Compound & Case & Functional & avg. d(Au–N_amine) [Å] & Mean Au–O(hydroxido) bond length [Å] & Number of H-bonds donated to outer-shell waters & Number of hydrogen bonds accepted from outer-sphere water molecules \\
\hline
aqueous [Au(C2H4NO2)(OH)]⁻ & linear, singlet, ligand bound by 1 amine N; ligand, in any protonation state: glycinate & B3LYP-D4/C-PCM with 12 explicit outer waters & 2.062 & 2.034 & 2 & 8 \\